F-covered monoclinic HfO2(-111), 18.3 F atoms/nm², reaction Hf* + 4 F* + 2 Hacac(g) → Hf vacancy + HfF2(acac)2(g) + 2 HF(g) at a top Hf atom (originally bonded to 6 F; already out on the surface, 6.3 Å from its lattice site), surface: rebuilt, cell area: 1.31 nm²; RPBE//r2SCAN+rVV10 (remark: r2SCAN+rVV10 missed its lab check on which materials etch; the surface has many rebuilt forms, and lower ones may exist; the surface is metastable, as it has a lower form); overall reaction energy per atom removed 1.08 eV